Within r2SCAN, alpha-molybdenum diboride(0001) surface [P6/mmm] (Mo termination above 2 B and, on the other side, 2 B termination above Mo) is found to have a mean E_surf of 2.32 J/m² and a mean direction-averaged surface stress (tensile positive) of -1.9 N/m. Co3InSnS2(01-15) surface [R-3m] (CoSn termination above S and, on the other side, S termination above Co2In) was studied in r2SCAN, where its mean E_surf equals 1.05 J/m² and its mean direction-averaged surface stress (tensile positive) equals 0.7 N/m. Ca2Rh5B4(001) surface [Fmmm] (2 Rh termination above Ca and, on the other side, Ca termination above 2 B) was studied in r2SCAN, where its mean E_surf equals 2.38 J/m² and its mean direction-averaged surface stress (tensile positive) equals 1.1 N/m. Within r2SCAN, La3Gd5O12(011) surface [I2_12_12_1] (GdO termination above O and, on the other side, O termination above GdO2 and 2 La) is found to have a mean E_surf of 1.07 J/m², a position of filled surface states above the valence band edge of 0.21 eV, a surface LUMO depth below the bulk conduction band minimum of 0.59 eV and a mean direction-averaged surface stress (tensile positive) of 0.3 N/m. DyCuGe(0001) surface [P6_3mc] (half a plane of Dy termination above Cu and, on the other side, half a plane of Dy termination above Ge) was studied in r2SCAN, where its mean E_surf equals 1.64 J/m² and its mean direction-averaged surface stress (tensile positive) equals 0.9 N/m. Ca3Mg3In2Ga(0001) surface [P-62m] (Mg3In2 termination above Ca3Ga and, on the other side, Ca3Ga termination above Mg3In2) was studied in r2SCAN, where its mean E_surf equals 0.83 J/m² and its mean direction-averaged surface stress (tensile positive) equals 0.3 N/m. Within r2SCAN, the (100) surface of NiPd3 [P4/mmm] (ending in NiPd over 2 Pd and, on the other side, ending in 2 Pd over NiPd) is found to have a mean E_surf of 1.89 J/m² and a mean direction-averaged surface stress (tensile positive) of 0.9 N/m. Y4Si3(110) surface [I-43d] (Si termination above YSi and, on the other side, YSi termination above 2 Y) was studied in r2SCAN, where its mean E_surf equals 1.49 J/m² and its mean direction-averaged surface stress (tensile positive) equals 0.3 N/m. Y2CoRu3(10-11) surface [R-3m] (Ru termination above Y and, on the other side, Y termination above CoRu2) was studied in r2SCAN, where its mean E_surf equals 1.96 J/m² and its mean direction-averaged surface stress (tensile positive) equals 3.4 N/m. Within r2SCAN, the (111) surface of CaPd3P [Aea2] (ending in P over Pd) is found to have a mean E_surf of 1.19 J/m² and a mean direction-averaged surface stress (tensile positive) of 1.1 N/m. The (100) surface of Ti5NbSb2 [P-4m2] (ending in half a plane of Ti over TiNbSb and, on the other side, ending in half a plane of Ti over Ti2Sb) was studied in r2SCAN, where its mean E_surf equals 1.72 J/m² and its mean direction-averaged surface stress (tensile positive) equals 1.9 N/m. Within r2SCAN, Ba6Ge5N2(011) surface [Pmmn] (Ge termination above N and, on the other side, Ge termination above Ge and BaGe) is found to have a mean E_surf of 0.71 J/m² and a mean direction-averaged surface stress (tensile positive) of 0.3 N/m.